Computed values

the reaction SiCl3* → SiCl2* + Cl* on Co/Si-terminated CoSi(100) was studied in harmonic transition-state theory on r2SCAN+rVV10//rev-vdW-DF2 (remark: the same calculation in rev-vdW-DF2 missed its lab check on barriers; the slab's lower magnetic state isn't used), where its base-10 logarithm of the forward reaction rate constant in s⁻¹ at 200 °C equals 11.9, its base-10 logarithm of the forward reaction rate constant in s⁻¹ at 300 °C equals 12.1, its base-10 logarithm of the forward reaction rate constant in s⁻¹ at 400 °C equals 12.2 and its log₁₀(k_−1/s⁻¹), reverse step, per site with θ = 1 for each reacting adsorbate, T = 300 °C equals 11.3.